Calculated properties

When the tetragonal RhNb₄Ti₄(110) surface (I4/mmm) (13.6 Å film) is calculated with DFT (PBEsol), the surface energy is 2.27 J/m². When the hexagonal AgCa₂(101̄0) surface (P6̄2m) (21.2 Å film) is calculated with HSE06 hybrid DFT (remark: doubtful: it includes the strain energy of another functional's geometry), the surface energy is 0.55 J/m². We ran r2SCAN meta-GGA on the (010) surface of Ni3Sb2As2 (P21/c) (9.5 Å film) and found that its surface energy is 0.80 J/m². We ran HISS on the (001) surface plane of orthorhombic Y₂Se₃ (yttrium(III) selenide) (Fddd) (6.0 Å film) (remark: doubtful: it includes the strain energy of another functional's geometry) and found that its surface energy is 0.56 J/m².